amorphous SiO$_{2}$ surface with 4.1 OH groups per nm², band of the Si-O stretch of OH bonded to Si (mixed with the Si-O stretch of O bonded to Hf and Si; 2 modes per cell) at the reacting site after the step O-H* + O-Hf(C5H5)(NMe2)2* → (O)2Hf(C5H5)(NMe2)* + HNMe2 (earlier: HfCp(NMe2)3 binds at O-H and loses NMe2 as HNMe2), 1.5 nm² supercell / GGA-PBEsol (remark: not checked against measurements; one small patch, and a learned potential made the glass; the product may have lower forms) / infrared intensity per cell for polarization perpendicular to the surface 5.8 km/mol
Os [P6$_{3}$/mmc], Cd impurity / optB86b-vdW on r²SCAN geometries (remark: the same calculation in r2SCAN missed its lab check on differences between solutes) / activation energy for vacancy-mediated diffusion at equilibrium, referenced to the most stable site 5.77 eV
TiN(111) slab capped by a complete O plane in place of the next N plane, with one O–H bond per three capping O atoms, C atom (in C2H5Zn; bonded to 2 H, C and Zn) of the adsorbed product of the step O-H* + ZnEt2 → O-ZnEt* + C2H6, surface coverage 1.08 nm⁻² / r²SCAN+rVV10 (remark: an idealized termination; the product may have lower forms) / d_C-H 1.09 Å / interatomic distance between bonded C atoms 1.53 Å / d_C-Zn 1.93 Å / height relative to the topmost heavy atom of the surface before adsorption 3.1 Å
CH$_{2}$OH adsorbed on the Ru(0001) surface with 2.5 preadsorbed acetylacetonate ligands per nm², 1.59 nm² cell, acac: acetylacetonate / r²SCAN+rVV10//rev-vdW-DF2 (remark: the same calculation in rev-vdW-DF2 missed its lab check on clean surfaces) / formation energy relative to CH$_{4}$(g), H$_{2}$O(g) and H$_{2}$(g) 0.95 eV
amorphous Ga-Zn oxide (Ga:Zn = 1:1), Zn atom (bonded to 4 O at 1.95 to 2.01 Å), defect-free, quenched sample 5 / HSE06 on r²SCAN geometries (remark: such values missed their lab check; a learned potential made the glass) / ⁶⁷Zn NQCC (C_Q) 32.8 MHz
hexagonal La$_{2}$O$_{3}$, C on the La site (C$_{La}$), spin-polarized, total moment 0 μB at charge state -1 and 1 μB at charge state -2, not the lowest-energy structure but a metastable one at charge state -1 / DD-r²SCAN (remark: it has rearranged away from the named sites; one charge is never the lowest (negative U); the same atoms are lower as another defect) / mass-weighted structural difference ΔQ = (Σ m$_{i}$ ΔR_i²)^½ between charge states -1 and -2 3.15 amu^½ Å / peak atomic displacement for the -1/-2 charge-state pair 0.28 Å
bilayer of GaSe-type GaInSe2 (Se-Ga-In-Se from the bottom) in AbbA AccA stacking, stacking sequence read from the bottom up, capital letters denote anions / rev-vdW-DF2 (remark: not checked against measurements; sensitive to the choice of valence shells) / ΔE w.r.t. AbbA BaaB stacking 73.22 meV per unit cell / d$_{int}$ (distance between the layers' facing atomic planes) 3.804 Å
bare α-Al2O3(0001), reaction SiH4 → SiH3* + H* (dissociative adsorption), 1.37 nm² surface cell / transition-state theory on rev-vdW-DF2//r²SCAN+rVV10 (remark: r2SCAN+rVV10 missed its lab check on barriers; other bonds change too) / log10 of the reaction rate per free site (s⁻¹) from the gas phase at 1 Torr and 100 °C 3.8 / log10 of the reaction rate per free site (s⁻¹) from the gas phase at 1 Torr and 200 °C 3.4 / log10 of the reaction rate per free site (s⁻¹) from the gas phase at 1 Torr and 300 °C 3.2 / log10 of the reaction rate per free site (s⁻¹) from the gas phase at 1 Torr and 400 °C 3.0 / log10 surface reaction rate constant (s⁻¹, from the adsorbed state, 100 °C) 7.7 / log10 surface reaction rate constant (s⁻¹, from the adsorbed state, 200 °C) 8.5
amorphous mixed oxide of indium, gallium and zinc in the atomic proportions 2:3:1, O atom (neighbours Ga at 1.84 Å (which has 4 O), Ga at 1.86 Å (5 O), Zn at 1.92 Å (5 O)), quenched structure 2, no defects, broadening of 1 eV, energy axis shifted so the ZnO peak matches experiment / r²SCAN with a full core hole (remark: not checked against measurements; a learned potential made the glass) / O K-edge absorption intensity at the top of peak 1 of 3 (as a cross section) 0.98 Mb / oxygen K-edge photoabsorption cross section at peak 2 of 3 1.01 Mb / oxygen K-edge X-ray absorption cross section at peak 3 of 3 0.92 Mb
CH3OH adsorbed on Mo(110) precovered with 1.1 PhMe per nm², 1.75 nm² surface supercell / rev-vdW-DF2 / adsorbate net charge from Bader charge analysis -0.06 e / work-function difference between the surface with and without the adsorbate -0.28 eV / wavenumber of the stiffest harmonic adsorbate mode 3395 cm^-1
Mo3Si [Pm-3n], Cr3Si-type structure, in tension along [110], other stresses relaxed / r²SCAN (remark: past the first instability in r2SCAN) / smallest molybdenum–silicon separation at maximum stress between atoms that were neighbours at zero strain 2.57 Å / maximum Mo–Si bond length at peak stress (bonds as defined in the unstrained crystal) 3.38 Å / d$_{min}$(Mo–Mo) at peak stress (neighbor pairs of the unstrained lattice) 2.33 Å / maximum Mo-Mo distance at maximum stress among pairs that are neighbors at zero strain 2.70 Å
vacancy-compensated Sc-doped Pca2₁ ZrO$_{2}$, Sc on 12.5% of cation sites and vacancies on 3.12% of O sites, (001) film, -2% epitaxial strain, one Zr$_{28}$Sc$_{4}$O$_{62}$ SQS supercell / r²SCAN+rVV10 (remark: the polar phase is strongly distorted) / mean Sc charge state from Bader partitioning, positive for electron loss 2.12 e / mean Zr charge state from Bader partitioning, positive for electron loss 2.68 e / mean O charge state from Bader partitioning, positive for electron loss -1.35 e
monoclinic HfO$_{2}$, Lu on the Hf site neighboring W on the Hf site (Lu$_{Hf}$–W$_{Hf}$), charge 0, spin 1/2, about C1 symmetry, nucleus: O with 1 W at 1.92 Å, 1 Hf at 2.10 Å and 1 Lu at 2.32 Å, 1.92 Å from the atom with the most spin / r²SCAN on HSE06 geometries / oxygen-17 quadrupole coupling constant (QCC) -2.81 MHz / Voronoi spin population of the atom 0.039 electrons
aqueous H$_{2}$O$_{2}$/F⁻ oxidation of the edge Si(OH)$_{2}$-Si bond on an H-terminated Si10 cage representing Si(100), +3 explicit H2O, [preassociated etchant] = 1 M, stepwise oxidation / ωB97M-V/SMD//B3LYP-D4 (remark: this method missed its lab check) / electronic energy of the product complex relative to the isolated reactants -574.9 kJ mol⁻¹
Al(CH$_{3}$CH(CH$_{2}$)CH$_{3}$)2Cl adsorbed on the Al/Ru-terminated RuAl(110) surface / RPBE//rev-vdW-DF2 (remark: the same calculation in rev-vdW-DF2 missed its lab check) / binding energy to the surface (negative if bound) -0.54 eV / formation energy relative to Al(s), CH$_{4}$(g), HCl(g) and H$_{2}$(g) 4.71 eV
a bilayer of ZrSSe (Se-Zr-S from the bottom) on PtSe2 sliding from AbC AcB to AbC BaC stacking, sites lettered from the bottom, anions in capitals, strained to a common lattice / optB86b-vdW (remark: not checked against measurements) / in-plane lattice constant 3.709 Å / change in the electrostatic potential offset (upper vacuum plateau minus lower) -160.2 mV / switchable 2D polarization (half the absolute change in out-of-plane dipole moment per unit area) 0.709 pC/m